DFT results

## non-crystalline InGaZnO₄, O atom (neighbours Ga at 1.86 Å (which has 4 O), Zn at 1.91 Å (4 O), Ga at 1.93 Å (5 O); 2.43 Å from the defect) at interstitial H (charge 0; as H on metal; nearest metals Zn at 1.8 Å, Zn at 2.4 Å, Ga at 2.4 Å, In at 2.5 Å and In at 2.9 Å)
LAK on r2SCAN geometries results
remark: a learned potential made the glass; this form is never the stable one in HSE06
contact hyperfine parameter for O-17: -28.6 MHz
¹⁷O hyperfine tensor eigenvalue closest to zero: -13.3 MHz
¹⁷O HFC tensor principal value of intermediate magnitude: -13.4 MHz
largest-magnitude principal value of the ¹⁷O hyperfine tensor: -59.0 MHz